DFT results

crystal; case; functional; remark; estimated final outward KE of escaped ZrF3 following a recoil of 16.89 eV [eV]; estimated final outward KE of escaped ZrF3 following a recoil of 28.15 eV [eV]
fluorinated monoclinic ZrO2(-111), with 18.0 F per nm²; recoil ejection of ZrF from the surface, kick along the outward normal to the group ZrF as a whole, which has 3 Zr-O and 4 Zr-F bonds to the surface and whose Zr lies 1.80 Å below the highest atom, 1.33 nm² cell at 0 K; r2SCAN molecular dynamics; not checked against measurements; 1.83; 12.80